zirconium germanate in R-3m, rhombohedral by r2SCAN meta-GGA -> hole mass (harmonic mean over directions) 0.972 m_e
MgZnAsH in R-3m, rhombohedral by r2SCAN meta-GGA -> hole mass (harmonic mean over directions) 0.853 m_e
La2WO6 in Pmn21, -1.5% biaxial strain in the (001) plane by r2SCAN meta-GGA (remark: doubtful) -> hole mass (harmonic mean over directions) 2.492 m_e
cubic cesium lead fluoride in Pm-3m, cubic by DFT (PBEsol) -> hole mass (harmonic mean over directions) 0.325 m_e
In3Ga2P4As in I-4m2, tetragonal, at 1.5 GPa by DFT (PBEsol) -> hole mass (harmonic mean over directions) 0.131 m_e
LuScTa2O8 in P2, +1.5% biaxial strain in the (100) plane, other dimensions held by LAK -> hole mass (harmonic mean over directions) 2.302 m_e
Ca2Hf2S3O3 in Fmm2, orthorhombic by r2SCAN meta-GGA (remark: doubtful) -> hole mass (harmonic mean over directions) 0.780 m_e
C12H14N4O6Zn in P-1, at 2 GPa by rVV10 (remark: doubtful) -> hole mass (harmonic mean over directions) 2.652 m_e
Al8P5As3 in Amm2, orthorhombic, lattice fixed to that of Al8P5Sb3 by r2SCAN meta-GGA -> hole mass (harmonic mean over directions) 0.302 m_e, shear modulus (Hill average) 45.90 GPa, Young's modulus (Hill average) 107.8 GPa, Poisson's ratio (Hill average) 0.174, longitudinal speed of sound in a polycrystal 6.660 km/s
ZrGe3O8 in C2/m, monoclinic by r2SCAN meta-GGA -> hole mass (harmonic mean over directions) 1.550 m_e
carbon dioxide in P4_2/mnm, tetragonal, at 1 GPa by PBEsol+D3(BJ) (remark: doubtful) -> hole mass (harmonic mean over directions) 2.812 m_e
C3H3N7S3 in P-1, triclinic, at 3 GPa by r2SCAN+D3(BJ) (remark: doubtful) -> hole mass (harmonic mean over directions) 2.151 m_e